{"compound": "YFe2B2", "space_group": "I4/mmm", "method": "DFT (PBE)", "density of states within about 0.2 eV of the Fermi level [states/eV per atom]": 0.730, "spin polarisation near the Fermi level [%]": -44.98, "largest spin moment on one atom [μB]": 0.713}
{"compound": "SnPtCuAg", "space_group": "F-43m", "method": "DFT (PBEsol)", "density of states within about 0.2 eV of the Fermi level [states/eV per atom]": 0.328, "mean Fermi velocity [10⁵ m/s]": 10.01}
{"compound": "zinc-blende indium bismuthide", "method": "WC", "remark": "doubtful", "density of states within about 0.2 eV of the Fermi level [states/eV per atom]": 0.089}
{"compound": "ReMo4", "space_group": "C2/m", "system": "biaxial ε∥ = -0.5%, (001) plane", "method": "DFT (PBEsol)", "density of states within about 0.2 eV of the Fermi level [states/eV per atom]": 0.816, "mean in-plane stress, positive in tension [GPa]": -2.339}
{"compound": "CuRu2Co", "space_group": "P-6m2", "method": "DFT (r2SCAN)", "density of states within about 0.2 eV of the Fermi level [states/eV per atom]": 0.820, "mean Fermi velocity [10⁵ m/s]": 4.461, "spin polarisation near the Fermi level [%]": 13.99, "largest spin moment on one atom [μB]": 1.739}
{"compound": "YGdN2", "space_group": "P4/mmm", "method": "DFT (LDA)", "density of states within about 0.2 eV of the Fermi level [states/eV per atom]": 0.042, "spin polarisation near the Fermi level [%]": 54.58, "largest spin moment on one atom [μB]": 6.917}
{"compound": "Nb3ZrSi4", "space_group": "Pm", "system": "at p = 2 GPa", "method": "DFT (PBE)", "density of states within about 0.2 eV of the Fermi level [states/eV per atom]": 0.500}
{"compound": "TlCsBr3", "space_group": "Pm-3m", "method": "DFT (PBE)", "density of states within about 0.2 eV of the Fermi level [states/eV per atom]": 0.243}